DFT results

We ran r²SCAN+rVV10 on the reaction O-H* + O-Y(MeCp)2* → (O)2Y(MeCp)* + MeCpH (later ligand exchange; following O-H* + Y(MeCp)3 → O-Y(MeCp)2* + MeCpH; the grafted Y is bonded to one O and one OH of the surface) on OH-terminated amorphous SiO2 (4.1 OH nm⁻²) (1.45 nm² surface cell) (remark: one patch of a glass that a learned potential made) and found that its highest occupied orbital energy E_HOMO of the reacted slab (vacuum level at zero, any gaseous product desorbed) is -6.19 eV, its energy of the slab's lowest unoccupied state relative to the vacuum level after reaction and removal of any gas-phase product is -2.25 eV and its Δμ_z per cell (z outward, surface after the step minus surface before, any gaseous product removed) is 0.51 e Å.